First-principles data

Ba2Sr6Pd (Fm-3m) was studied in r2SCAN meta-GGA, where its first-neighbor distance r(Sr–Pd) equals 3.03 angstrom and its first-neighbor distance r(Ba–Sr) equals 4.38 angstrom.
Within r2SCAN meta-GGA, HfTiInC (P-3m1) is found to have a first-neighbor distance r(Ti–C) of 2.16 angstrom, a first-neighbor distance r(Hf–C) of 2.24 angstrom and a first-neighbor distance r(Ti–In) of 3.03 angstrom.
Within r²SCAN+rVV10, K4La3PuS8 (R-3m) is found to have a first-neighbor distance r(Pu–S) of 2.84 angstrom, a first-neighbor distance r(La–S) of 2.90 angstrom and a first-neighbor distance r(K–S) of 3.21 angstrom.
La2Pd6Ge (C2/m) was studied in r2SCAN meta-GGA, where its first-neighbor distance r(Pd–Ge) equals 2.49 angstrom and its first-neighbor distance r(La–Pd) equals 2.96 angstrom.
Zr2GaN (P6_3/mmc) was studied in r2SCAN meta-GGA, where its first-neighbor distance r(Zr–N) equals 2.27 angstrom and its first-neighbor distance r(Zr–Ga) equals 2.92 angstrom.
KAmW4O12 (P4/mmm) was studied in r²SCAN+U, where its first-neighbor distance r(W–O) equals 1.92 angstrom, its first-neighbor distance r(Am–O) equals 2.71 angstrom and its first-neighbor distance r(K–O) equals 2.74 angstrom.
Ta4Ge2C (Pbam) was studied in r2SCAN meta-GGA, where its first-neighbor distance r(Ta–C) equals 2.17 angstrom and its first-neighbor distance r(Ta–Ge) equals 2.65 angstrom.
Pa2CoC2 (I4/mmm) was studied in r2SCAN meta-GGA, where its first-neighbor distance r(Co–C) equals 2.00 angstrom and its first-neighbor distance r(Pa–C) equals 2.33 angstrom.
Within r²SCAN+rVV10, K4Ce3MnSe8 (R-3m) is found to have a first-neighbor distance r(Mn–Se) of 2.84 angstrom, a first-neighbor distance r(Ce–Se) of 2.93 angstrom and a first-neighbor distance r(K–Se) of 3.26 angstrom.
SrAu (Pnma) was studied in r2SCAN meta-GGA, where its closest Au–Au contact distance equals 2.96 angstrom and its first-neighbor distance r(Sr–Au) equals 3.26 angstrom.
Cs3KAu3 (C2/m) was studied in r2SCAN meta-GGA, where its closest Au–Au contact distance equals 2.92 angstrom, its first-neighbor distance r(K–Au) equals 3.31 angstrom and its first-neighbor distance r(Cs–Au) equals 3.48 angstrom.
Within r2SCAN meta-GGA, ScCr6GaGe5 (Pm) is found to have a closest Cr–Cr contact distance of 2.48 angstrom, a first-neighbor distance r(Cr–Ge) of 2.54 angstrom, a first-neighbor distance r(Cr–Ga) of 2.59 angstrom, a closest Ge–Ge contact distance of 2.63 angstrom and a first-neighbor distance r(Sc–Ge) of 2.85 angstrom.